When Sc3Co7Ni2 (space group R-3m) is calculated with DFT-r2SCAN, the Sc 3d orbital occupancy per atom is 1.9, the band center ε_3d − EF of occupied Sc states is -2.33 eV, the Co 3d orbital occupancy per atom is 7.8, the band center ε_3d − EF of occupied Co states is -2.70 eV, the Ni 3d orbital occupancy per atom is 8.8 and the band center ε_3d − EF of occupied Ni states is -2.15 eV.
We ran DFT-r2SCAN on ScMnPd2 (space group P4/mmm) and found that its Sc 3d orbital occupancy per atom is 1.8, its band center ε_3d − EF of occupied Sc states is -2.95 eV, its Mn 3d orbital occupancy per atom is 5.5, its band center ε_3d − EF of occupied Mn states is -3.30 eV, its Pd 4d orbital occupancy per atom is 9.3 and its band center ε_4d − EF of occupied Pd states is -3.76 eV.
When ScTi6Ge4 (space group R-3m, rhombohedral) is calculated with DFT-r2SCAN, the Ge 4p orbital occupancy per atom is 3.3 and the band center ε_4p − EF of occupied Ge states is -2.95 eV.
When Sr6CuAg2 (space group C2/m, monoclinic) is calculated with DFT-r2SCAN, the Cu 3d orbital occupancy per atom is 9.9, the band center ε_3d − EF of occupied Cu states is -3.01 eV, the Ag 4d orbital occupancy per atom is 9.9 and the band center ε_4d − EF of occupied Ag states is -5.00 eV.
We ran DFT-r2SCAN on BaCeCrN4 (space group P21/m, monoclinic) and found that its Ba 5p orbital occupancy per atom is 5.9, its normalized first moment of the occupied Ba 5p projected density of states about the VBM is -11.68 eV, its Ce 5d orbital occupancy per atom is 1.6, its normalized first moment of the occupied Ce 5d projected density of states about the VBM is -2.47 eV, its Ce 4f orbital occupancy per atom is 1.0 and its normalized first moment of the occupied Ce 4f projected density of states about the VBM is -0.94 eV.
When KCu4(PO4)3 (space group P-1, triclinic) is calculated with r²SCAN+U, the O 2p orbital occupancy per atom is 5.1 and the normalized first moment of the occupied O 2p projected density of states about the VBM is -3.13 eV.
We ran DFT-r2SCAN on Zr3NiCu2 (space group Cmmm, orthorhombic) and found that its Zr 4d orbital occupancy per atom is 3.2, its band center ε_4d − EF of occupied Zr states is -2.08 eV, its Ni 3d orbital occupancy per atom is 8.8, its band center ε_3d − EF of occupied Ni states is -2.28 eV, its Cu 3d orbital occupancy per atom is 9.6 and its band center ε_3d − EF of occupied Cu states is -3.34 eV.
When MnFe (space group P4/mmm, tetragonal) is calculated with DFT-r2SCAN, the Mn 3d orbital occupancy per atom is 5.6, the band center ε_3d − EF of occupied Mn states is -3.21 eV, the Fe 3d orbital occupancy per atom is 6.8 and the band center ε_3d − EF of occupied Fe states is -2.64 eV.
We ran r²SCAN+rVV10 on C17H15N5O2 (space group P1, triclinic) and found that its C 2p orbital occupancy per atom is 2.7, its normalized first moment of the occupied C 2p projected density of states about the VBM is -5.56 eV, its H 1s orbital occupancy per atom is 0.6, its normalized first moment of the occupied H 1s projected density of states about the VBM is -6.56 eV, its O 2p orbital occupancy per atom is 4.3 and its normalized first moment of the occupied O 2p projected density of states about the VBM is -4.71 eV.
When alunite (KAl3(SO4)2(OH)6) is calculated with DFT-r2SCAN, the S 3p orbital occupancy per atom is 1.2, the normalized first moment of the occupied S 3p projected density of states about the VBM is -6.55 eV, the O 2p orbital occupancy per atom is 5.0 and the normalized first moment of the occupied O 2p projected density of states about the VBM is -3.04 eV.
When Y2CuTiS5 (space group Cmc21) is calculated with DFT-r2SCAN, the Y 4d orbital occupancy per atom is 1.8, the Cu 3d orbital occupancy per atom is 9.6, the normalized first moment of the occupied Cu 3d projected density of states about the VBM is -2.90 eV, the Ti 3d orbital occupancy per atom is 2.7, the normalized first moment of the occupied Ti 3d projected density of states about the VBM is -2.67 eV and the S 3p orbital occupancy per atom is 4.8.
We ran DFT-r2SCAN on LaPd2Sn2 (space group P21/m, monoclinic) and found that its La 5d orbital occupancy per atom is 2.0, its band center ε_5d − EF of occupied La states is -2.17 eV, its La 4f orbital occupancy per atom is 0.2, its band center ε_4f − EF of occupied La states is -1.69 eV, its Pd 4d orbital occupancy per atom is 9.3 and its band center ε_4d − EF of occupied Pd states is -3.37 eV.
When Ba3Fe2InO9 (space group P-3m1, trigonal) is calculated with r²SCAN+U, the In 5p orbital occupancy per atom is 0.7, the band center ε_5p − EF of occupied In states is -3.94 eV, the O 2p orbital occupancy per atom is 5.1 and the band center ε_2p − EF of occupied O states is -1.96 eV.
When Ni3P2S8 (space group P-3m1, trigonal) is calculated with r²SCAN+rVV10, the Ni 3d orbital occupancy per atom is 8.7, the normalized first moment of the occupied Ni 3d projected density of states about the VBM is -1.29 eV, the P 3p orbital occupancy per atom is 2.8, the S 3p orbital occupancy per atom is 4.5 and the normalized first moment of the occupied S 3p projected density of states about the VBM is -3.59 eV.
When Ta4VFe3 (space group Pmmm) is calculated with DFT-r2SCAN, the Ta 5d orbital occupancy per atom is 4.1, the band center ε_5d − EF of occupied Ta states is -2.56 eV, the V 3d orbital occupancy per atom is 4.0, the band center ε_3d − EF of occupied V states is -1.40 eV, the Fe 3d orbital occupancy per atom is 6.8 and the band center ε_3d − EF of occupied Fe states is -2.18 eV.
When Pt7SnSi2 (space group I4/mmm, tetragonal) is calculated with DFT-r2SCAN, the Pt 5d orbital occupancy per atom is 9.0, the band center ε_5d − EF of occupied Pt states is -3.83 eV, the Sn 5s orbital occupancy per atom is 1.4, the band center ε_5s − EF of occupied Sn states is -8.42 eV, the Sn 5p orbital occupancy per atom is 2.6 and the band center ε_5p − EF of occupied Sn states is -5.11 eV.
We ran r²SCAN+rVV10 on C10H9O3N2Cl·H2O (space group P1) and found that its N 2p orbital occupancy per atom is 3.4, its normalized first moment of the occupied N 2p projected density of states about the VBM is -5.02 eV, its Cl 3p orbital occupancy per atom is 5.0 and its normalized first moment of the occupied Cl 3p projected density of states about the VBM is -2.68 eV.
When Sc6MgZr (space group P4/mmm, tetragonal) is calculated with DFT-r2SCAN, the Sc 3d orbital occupancy per atom is 1.9, the band center ε_3d − EF of occupied Sc states is -0.87 eV, the Zr 4d orbital occupancy per atom is 3.4 and the band center ε_4d − EF of occupied Zr states is -0.92 eV.
We ran DFT-r2SCAN on Ti3PdAl2C (space group Fd-3m, cubic) and found that its Ti 3d orbital occupancy per atom is 2.8, its band center ε_3d − EF of occupied Ti states is -1.80 eV, its Pd 4d orbital occupancy per atom is 9.3, its band center ε_4d − EF of occupied Pd states is -4.20 eV, its Al 3p orbital occupancy per atom is 2.4 and its band center ε_3p − EF of occupied Al states is -2.94 eV.
When BaMgAl (space group I4/mmm) is calculated with DFT-r2SCAN, the Ba 5p orbital occupancy per atom is 6.0, the band center ε_5p − EF of occupied Ba states is -14.28 eV, the Al 3p orbital occupancy per atom is 3.3 and the band center ε_3p − EF of occupied Al states is -1.73 eV.
When TaNb3In (space group C2/m, monoclinic) is calculated with DFT-r2SCAN, the In 5p orbital occupancy per atom is 2.3 and the band center ε_5p − EF of occupied In states is -3.02 eV.
We ran DFT-r2SCAN on NaNbAs2O7 (space group P1) and found that its Nb 4d orbital occupancy per atom is 2.6, its normalized first moment of the occupied Nb 4d projected density of states about the VBM is -3.52 eV, its As 4s orbital occupancy per atom is 0.9, its normalized first moment of the occupied As 4s projected density of states about the VBM is -7.24 eV, its As 4p orbital occupancy per atom is 1.4 and its normalized first moment of the occupied As 4p projected density of states about the VBM is -4.30 eV.
When Ti4GeSi3 (space group P21/m) is calculated with DFT-r2SCAN, the Ti 3d orbital occupancy per atom is 3.1, the band center ε_3d − EF of occupied Ti states is -1.99 eV, the Ge 4s orbital occupancy per atom is 1.3, the band center ε_4s − EF of occupied Ge states is -9.73 eV, the Ge 4p orbital occupancy per atom is 3.0 and the band center ε_4p − EF of occupied Ge states is -4.01 eV.
When Ba3Rh4In4 (space group I-43m) is calculated with DFT-r2SCAN, the Ba 5p orbital occupancy per atom is 5.9, the band center ε_5p − EF of occupied Ba states is -13.82 eV, the Rh 4d orbital occupancy per atom is 8.5, the band center ε_4d − EF of occupied Rh states is -2.05 eV, the In 5s orbital occupancy per atom is 1.4 and the band center ε_5s − EF of occupied In states is -5.51 eV.